{"formula": "amorphous In-Ga oxide (In:Ga = 1:5)", "case": "O atom (bonded to 3 Ga; 2.99 Å from the defect) at an O vacancy holding one H (charge -1; as H on metal; the missing O was bonded to 1 In and 2 Ga; nearest metals Ga at 1.9 Å, In at 2.0 Å, Ga at 2.4 Å, Ga at 3.4 Å and Ga at 3.6 Å)", "xc": "HSE06 on r²SCAN geometries", "remark": "such values missed their lab check; a learned potential made the glass; metals trap two of the electrons, and in HSE06 such forms are almost never as stable as charge +1", "quadrupole coupling C_Q of ¹⁷O [MHz]": 5.20}
{"formula": "anatase TiO2 with 1 Be for Ti and 2 F for O in 8 formula units", "case": "lowest arrangement found, stress-free, space group P1, the ideal anatase cell's axes a ≤ b, single domain at 0 K and fixed strain", "xc": "LDA", "remark": "the same calculation in r2SCAN+rVV10 missed its lab check; the cell is polar, so this may be a frozen ferroelectric's response", "lowest principal static permittivity": 21.3, "middle principal static permittivity": 36.2, "highest principal static permittivity": 43.9}
{"formula": "wurtzite AlN with Nd on 16.7% of the cation sites", "case": "stress-free, one quasi-random Al40Nd8N48 cell, single domain", "xc": "HSE06", "remark": "not checked against measurements", "piezoelectric constant e33 [C/m²]": 1.36, "piezoelectric constant e31 [C/m²]": -0.64, "piezoelectric constant e15 [C/m²]": -0.47, "piezoelectric constant e31,f of a clamped film [C/m²]": -1.13}
{"formula": "amorphous SiO2 with 4.1 OH per nm²", "case": "etch step (*O)SiF3 + HCl(g) → *OH + SiClF3(g) (HCl breaking the last Si-O back bond; once the site has reacted with 1 HF), at a site where one Si atom starts bonded to F at 1.56, F at 1.57, F at 1.57, O at 1.59 Å, 1.45 nm² cell", "xc": "ωB97M-V//r²SCAN+rVV10", "remark": "r2SCAN+rVV10 missed its lab check on barriers; one patch of a glass that a learned potential made; one site of one small amorphous model; the surface is metastable, as it has a lower form", "activation barrier (from the adsorbed state) [eV]": 1.36, "transition-state energy (relative to the separated reactants) [eV]": 1.09, "reverse barrier (from the adsorbed products) [eV]": 1.01}